Computed values

LDA predicts that GeSb$_{2}$Se$_{4}$ (space group R-3m, no. 166) (1.5 GPa) has a lowest zone-center optical phonon frequency (negative if imaginary) of 47.71 1/cm.

PET-OMat-S (machine-learned potential) predicts that HfCo$_{2}$Au (space group P4/mmm, no. 123) has a lowest zone-center optical phonon frequency (negative if imaginary) of 102.5 1/cm.

PBEsol predicts that In$_{2}$Al$_{3}$Sb$_{4}$As (space group R3m, no. 160) has a lowest zone-center optical phonon frequency (negative if imaginary) of 28.11 1/cm.

PBEsol gives δ′-niobium(III) nitride (space group P6$_{3}$/mmc, no. 194) (+1.5% strain along [1-100], no Poisson relaxation) a lowest zone-center optical phonon frequency (negative if imaginary) of 166.4 1/cm.

BEEF-vdW gives Ga3Al2Bi3Sb2 (space group C2) (+2.4% biaxial strain in the (001) plane) a lowest zone-center optical phonon frequency (negative if imaginary) of 46.51 1/cm.

PBEsol predicts that Ti$_{3}$InN (space group Pm-3m, no. 221) (+1.5% [001] uniaxial strain) has a lowest zone-center optical phonon frequency (negative if imaginary) of 168.7 1/cm.

PET-MAD-S 1.6 (machine-learned potential) gives Ga$_{2}$Al$_{3}$P$_{2}$Bi$_{3}$ (space group R3m, no. 160) a lowest zone-center optical phonon frequency (negative if imaginary) of 29.42 1/cm, a lattice thermal conductivity at room temperature, averaged over x, y and z of 12.07 W/mK, a basal-plane (⊥ c) lattice thermal conductivity at room temperature of 13.95 W/mK, a c-axis κ$_{lat}$ at room temperature of 8.320 W/mK and a mean κ$_{lat}$ of the monoisotopic crystal at room temperature of 12.12 W/mK.

PBEsol predicts that YHfIr2Al (space group I-4m2) (on the lattice of YTiIr2Al) has a lowest zone-center optical phonon frequency (negative if imaginary) of 100.5 1/cm.

SevenNet-0 (machine-learned potential) predicts that BaSnBiTaO6 (space group Cm) has a lowest zone-center optical phonon frequency (negative if imaginary) of 71.98 1/cm.

HSE06+D3 predicts that BiTeF (space group P3m1, no. 156) has a lowest zone-center optical phonon frequency (negative if imaginary) of 77.34 1/cm.

LDA gives CaZnSn (space group P6$_{3}$mc, no. 186) (0.5 GPa) a lowest zone-center optical phonon frequency (negative if imaginary) of 93.26 1/cm.

PBEsol predicts that ScHfMo$_{4}$ (space group F-43m, no. 216) has a lowest zone-center optical phonon frequency (negative if imaginary) of 138.6 1/cm.

PBEsol predicts that KAlSe$_{2}$ (space group C2, no. 5) has a lowest zone-center optical phonon frequency (negative if imaginary) of 28.78 1/cm, an average electronic part of the relative permittivity of 3.642 and a static refractive index n(0) averaged over directions of 1.908.

PET-MAD-S 1.6 (machine-learned potential) gives cristobalite-type PNO (space group I2$_{1}$2$_{1}$2$_{1}$, no. 24) ((010) biaxial strain, ε$_{∥}$ = +2%, ε$_{⊥}$ = 0) a lowest zone-center optical phonon frequency (negative if imaginary) of 207.1 1/cm.

PBEsol gives Sb2Al3P5 (space group I-4m2) (at 3 GPa) a lowest zone-center optical phonon frequency (negative if imaginary) of -45.11 1/cm.

SevenNet-0+D3(BJ) (machine-learned potential) predicts that AgCd$_{2}$InO$_{4}$ (space group I-42m, no. 121) has a lowest zone-center optical phonon frequency (negative if imaginary) of 42.93 1/cm.